Crystal & Symmetry & System & Method & Remark & r2SCAN+U band gap including 4f electrons [eV] \\
\hline
CsEuScF7 & Cmcm & U: 5, valence: 3 & r2SCAN+U, with Eu³⁺ and U = 5 eV & - & 3.72 \\
Tm2YbS4 & Pnma & U: 5, valence: 2, element: Yb & r2SCAN+U, with Yb²⁺ and U = 5 eV & with that U on Yb alone & 0.83 \\